Ag$_{2}$PtBr$_{5}$ in Cmcm by r2SCAN+rVV10 -> absorptive part of the interband relative permittivity at 3 eV 2.5, absorptive part of the interband relative permittivity at 5 eV 3.3